Calculated properties

| formula | case | method | remark | result |
|---|---|---|---|---|
| the gas-phase addition WO2Cl2 + SiH3N(CH3)2 → WO(N(CH3)2)(SiH3O)Cl2 | - | ωB97M-V//ωB97X-D3(BJ) | not checked against measurements | ΔH of reaction at 298 K -106.5 kJ mol⁻¹; Gibbs free energy of the products relative to the reactants at 100 °C and 1 bar -44.1 kJ mol⁻¹; Gibbs free energy of the products relative to the reactants at 200 °C and 1 bar -26.1 kJ mol⁻¹; Gibbs free energy of the products relative to the reactants at 300 °C and 1 bar -8.1 kJ mol⁻¹; Gibbs free energy of the products relative to the reactants at 400 °C and 1 bar 9.9 kJ mol⁻¹ |
| gas-phase abstraction (η6-ethylbenzene)(η4-1,3-butadiene)ruthenium + O → Ru(cyclo[C(CHCH3)CHCHCHCHCH])(CH2CHCHCH2) + OH | PhEt: ethylbenzene | PW6B95-D3(BJ)//ωB97X-D3(BJ) | the same calculation in ωB97M-V missed its lab check on transition metals' reaction enthalpies | ΔH of reaction at 298 K -62.2 kJ mol⁻¹ |
| homogeneous gas-phase protolytic reaction between Si(CH3)4 and HI producing SiI(CH3)3 and CH4 | - | r2SCAN-D4//ωB97X-D3(BJ) | - | ΔH of reaction at 298 K -100.0 kJ mol⁻¹ |
| gas-phase abstraction Ru(chd)(CO)3 + Br → Ru(cyclo[CH2CHCHCHCHCH])(CO)3 + HBr | chd: 1,3-cyclohexadiene | ωB97M-V//ωB97X-D3(BJ) | this method missed its lab check on transition metals' reaction enthalpies | ΔH of reaction at 298 K 6.9 kJ mol⁻¹; Gibbs free energy of the products relative to the reactants at 100 °C and 1 bar -10.0 kJ mol⁻¹; Gibbs free energy of the products relative to the reactants at 200 °C and 1 bar -14.6 kJ mol⁻¹; Gibbs free energy of the products relative to the reactants at 300 °C and 1 bar -19.3 kJ mol⁻¹; Gibbs free energy of the products relative to the reactants at 400 °C and 1 bar -24.1 kJ mol⁻¹ |
| homogeneous gas reaction in which HfH3F and BH3 swap ligands to yield HfH4 and BH2F | - | PBE0-D3(BJ)//ωB97X-D3(BJ) | not checked against measurements | ΔH of reaction at 298 K 101.5 kJ mol⁻¹ |
| the gas-phase protolysis ZrCl4 + CH3C(O)OH → Zr(CH3C(O)O)Cl3 + HCl | - | PW6B95-D3(BJ)//ωB97X-D3(BJ) | the same calculation in ωB97M-V missed its lab check on transition metals' reaction enthalpies | ΔH of reaction at 298 K -10.1 kJ mol⁻¹ |
| gas-phase oxidative addition Ru(tmm)(CO)2 + Cl2 → Ru(tmm)Cl2(CO)2 | tmm: trimethylenemethane | CCSD(T)//ωB97X-D3(BJ) | the same calculation in ωB97M-V missed its lab check on transition metals' reaction enthalpies; a species has a lower, rearranged form | ΔH of reaction at 298 K -194.2 kJ mol⁻¹ |
| gas-phase reaction of RuCl4 with HCl giving the oxidative-addition product RuHCl5 | - | r2SCAN-D4//ωB97X-D3(BJ) | the same calculation in ωB97M-V missed its lab check on transition metals' reaction enthalpies; a ground state's spin is unsure; spin-contaminated; a species has a lower, rearranged form | ΔH of reaction at 298 K 131.6 kJ mol⁻¹ |